{"compound": "gadolinium ruthenium boride GdRu3B2", "space_group": "P6/mmm, #191", "method": "r²SCAN", "crystallographic density D_x [g/cm^3]": 10.14, "formation energy with respect to competing phases [meV atom⁻¹]": 6, "cohesive energy of the solid [eV atom⁻¹]": 6.37, "Fermi-level density of states [per eV per atom]": 0.62}
{"compound": "Y2O2Se", "space_group": "I4/mmm, #139", "method": "r2SCAN+rVV10", "crystallographic density D_x [g/cm^3]": 5.51, "formation energy with respect to competing phases [meV atom⁻¹]": 45, "cohesive energy of the solid [eV atom⁻¹]": 6.84}
{"compound": "sodium copper oxide Na3Cu3O4", "space_group": "C2/m, #12", "method": "r2SCAN+U", "crystallographic density D_x [g/cm^3]": 4.51, "formation energy with respect to competing phases [meV atom⁻¹]": 45}
{"compound": "Sr2Ni2CoFeN4", "space_group": "P-1, #2", "method": "r²SCAN", "crystallographic density D_x [g/cm^3]": 5.05, "cohesive energy of the solid [eV atom⁻¹]": 4.51, "Fermi-level density of states [per eV per atom]": 0.256}
{"compound": "manganese fluoride Mn3F10", "space_group": "Cmmm, #65", "method": "r2SCAN+U", "crystallographic density D_x [g/cm^3]": 3.47, "formation energy with respect to competing phases [meV atom⁻¹]": 23, "Fermi-level density of states [per eV per atom]": 0.02}
{"compound": "Ta-Ir compound TaIr", "space_group": "Cmcm, #63", "method": "r2SCAN+rVV10", "crystallographic density D_x [g/cm^3]": 19.06, "cohesive energy of the solid [eV atom⁻¹]": 8.61, "Fermi-level density of states [per eV per atom]": 0.513}
{"compound": "silver chromium silicide Ag2CrSi", "space_group": "I4/mmm, #139", "method": "r²SCAN", "crystallographic density D_x [g/cm^3]": 7.69, "formation energy with respect to competing phases [meV atom⁻¹]": 200, "cohesive energy of the solid [eV atom⁻¹]": 3.39, "Fermi-level density of states [per eV per atom]": 0.39}
{"compound": "Sc4Ni2In3Si", "space_group": "P2/m", "method": "r²SCAN", "crystallographic density D_x [g/cm^3]": 5.85, "formation energy with respect to competing phases [meV atom⁻¹]": 74, "cohesive energy of the solid [eV atom⁻¹]": 4.32, "Fermi-level density of states [per eV per atom]": 0.53}
{"compound": "strontium scandium indium antimonide Sr3ScInSb4", "space_group": "Cc, #9", "method": "r²SCAN", "crystallographic density D_x [g/cm^3]": 4.77, "formation energy with respect to competing phases [meV atom⁻¹]": 53, "cohesive energy of the solid [eV atom⁻¹]": 3.48}
{"compound": "HfMnB4", "space_group": "Cmmm", "method": "r²SCAN", "crystallographic density D_x [g/cm^3]": 8.74, "formation energy with respect to competing phases [meV atom⁻¹]": 34, "cohesive energy of the solid [eV atom⁻¹]": 6.40, "Fermi-level density of states [per eV per atom]": 0.24}
{"compound": "HgSc5Cr5F30", "space_group": "Amm2", "method": "r2SCAN+U", "crystallographic density D_x [g/cm^3]": 3.36, "formation energy with respect to competing phases [meV atom⁻¹]": 44}
{"compound": "CuZrSbO5", "space_group": "Cc, #9", "method": "r2SCAN+rVV10", "crystallographic density D_x [g/cm^3]": 6.43, "formation energy with respect to competing phases [meV atom⁻¹]": 70, "cohesive energy of the solid [eV atom⁻¹]": 5.55}
{"compound": "scandium nickel silicide ScNiSi3", "space_group": "Cmmm, #65", "method": "r²SCAN", "crystallographic density D_x [g/cm^3]": 4.14, "formation energy with respect to competing phases [meV atom⁻¹]": -21, "cohesive energy of the solid [eV atom⁻¹]": 5.17, "Fermi-level density of states [per eV per atom]": 0.24, "lab value": "ScNiSi3 (Amm2): density = 4.09 g/cm³ (measured density)"}
{"compound": "yttrium copper telluride YCuTe2", "space_group": "P3m1, #156", "method": "r²SCAN", "crystallographic density D_x [g/cm^3]": 6.00, "formation energy with respect to competing phases [meV atom⁻¹]": 29, "cohesive energy of the solid [eV atom⁻¹]": 4.20}
{"compound": "VSb2Se7", "space_group": "C2/m, #12", "method": "r2SCAN+rVV10", "crystallographic density D_x [g/cm^3]": 5.40, "formation energy with respect to competing phases [meV atom⁻¹]": 72, "cohesive energy of the solid [eV atom⁻¹]": 3.28, "Fermi-level density of states [per eV per atom]": 0.04}
{"compound": "titanium germanide TiGe5", "space_group": "P21/m, #11", "method": "r²SCAN", "crystallographic density D_x [g/cm^3]": 5.60, "formation energy with respect to competing phases [meV atom⁻¹]": 73, "cohesive energy of the solid [eV atom⁻¹]": 4.16, "Fermi-level density of states [per eV per atom]": 0.16}
{"compound": "ZrMo2O5", "space_group": "Pmmn", "method": "r²SCAN", "crystallographic density D_x [g/cm^3]": 6.51, "formation energy with respect to competing phases [meV atom⁻¹]": 206, "cohesive energy of the solid [eV atom⁻¹]": 6.28, "Fermi-level density of states [per eV per atom]": 0.05}
{"compound": "strontium zinc telluride SrZnTe2", "space_group": "Cc, #9", "method": "r²SCAN", "crystallographic density D_x [g/cm^3]": 5.10, "formation energy with respect to competing phases [meV atom⁻¹]": 38, "cohesive energy of the solid [eV atom⁻¹]": 3.22}
{"compound": "CoOF", "space_group": "Pmmn", "method": "r2SCAN+U+rVV10", "crystallographic density D_x [g/cm^3]": 5.36}
{"compound": "barium tin germanide BaSnGe", "space_group": "P-3m1, #164", "method": "r²SCAN", "crystallographic density D_x [g/cm^3]": 5.70, "formation energy with respect to competing phases [meV atom⁻¹]": 18, "cohesive energy of the solid [eV atom⁻¹]": 3.70, "Fermi-level density of states [per eV per atom]": 0.05}
{"compound": "zirconium vanadium silicide Zr2VSi", "space_group": "P-421m, #113", "method": "r²SCAN", "crystallographic density D_x [g/cm^3]": 5.98, "formation energy with respect to competing phases [meV atom⁻¹]": 53, "cohesive energy of the solid [eV atom⁻¹]": 5.75, "Fermi-level density of states [per eV per atom]": 0.64}
{"compound": "platinum germanide PtGe2", "space_group": "Fm-3m, #225", "system": "non-spin-polarized", "method": "r²SCAN", "crystallographic density D_x [g/cm^3]": 10.38, "cohesive energy of the solid [eV atom⁻¹]": 4.75, "Fermi-level density of states [per eV per atom]": 0.368}
{"compound": "As2O3", "space_group": "I213, #199", "method": "r²SCAN", "crystallographic density D_x [g/cm^3]": 3.77, "formation energy with respect to competing phases [meV atom⁻¹]": 108, "cohesive energy of the solid [eV atom⁻¹]": 4.01, "lab value": "As2O3 (arsenolite, Fd-3m): density = 3.87 g/cm³ (298 K, X-ray density); As2O3 (phase not stated): cohesive energy = 4.16 eV per atom (heats of formation)"}
{"compound": "CaYNiF7", "space_group": "Pnma", "method": "r2SCAN+U", "crystallographic density D_x [g/cm^3]": 3.95, "formation energy with respect to competing phases [meV atom⁻¹]": 68}
{"compound": "TiIrO4", "space_group": "Pc", "system": "no spin", "method": "r²SCAN", "crystallographic density D_x [g/cm^3]": 7.96, "cohesive energy of the solid [eV atom⁻¹]": 5.93, "Fermi-level density of states [per eV per atom]": 0.363}
{"compound": "Cs3Au3Bi2", "space_group": "P21/m", "method": "r²SCAN", "crystallographic density D_x [g/cm^3]": 6.97, "formation energy with respect to competing phases [meV atom⁻¹]": 21, "cohesive energy of the solid [eV atom⁻¹]": 2.56}
{"compound": "Nb9VO25", "space_group": "P4/n", "method": "r2SCAN+rVV10", "crystallographic density D_x [g/cm^3]": 4.52, "formation energy with respect to competing phases [meV atom⁻¹]": 4, "cohesive energy of the solid [eV atom⁻¹]": 6.78}
{"compound": "calcium aluminum arsenide Ca3AlAs3", "space_group": "Pnma, #62", "method": "r²SCAN", "crystallographic density D_x [g/cm^3]": 3.59, "formation energy with respect to competing phases [meV atom⁻¹]": -30, "cohesive energy of the solid [eV atom⁻¹]": 3.90}
{"compound": "zinc tin antimonide ZnSnSb2", "space_group": "P-4m2, #115", "method": "r2SCAN+rVV10", "crystallographic density D_x [g/cm^3]": 5.72, "formation energy with respect to competing phases [meV atom⁻¹]": -37, "cohesive energy of the solid [eV atom⁻¹]": 2.76, "Fermi-level density of states [per eV per atom]": 0.02, "lab value": "ZnSnSb2 (phase not stated): density = 5.72 g/cm³ (298 K, pycnometry)"}
{"compound": "rock salt ScAs", "space_group": "Fm-3m, #225", "method": "r²SCAN", "crystallographic density D_x [g/cm^3]": 4.85, "formation energy with respect to competing phases [meV atom⁻¹]": -408, "cohesive energy of the solid [eV atom⁻¹]": 5.03, "Fermi-level density of states [per eV per atom]": 0.11, "lab value": "cohesive energy = 227 kcal/mol (six-coordinate structure)"}
{"compound": "beryllium tin sulfide Be4SnS4", "space_group": "Pm, #6", "method": "r2SCAN+rVV10", "crystallographic density D_x [g/cm^3]": 3.23, "formation energy with respect to competing phases [meV atom⁻¹]": 202, "cohesive energy of the solid [eV atom⁻¹]": 4.38, "Fermi-level density of states [per eV per atom]": 0.09}
{"compound": "Ti4CrAl15", "space_group": "I4/m", "method": "GGA-PBEsol", "crystallographic density D_x [g/cm^3]": 3.54, "formation energy with respect to competing phases [meV atom⁻¹]": 13, "Fermi-level density of states [per eV per atom]": 0.43}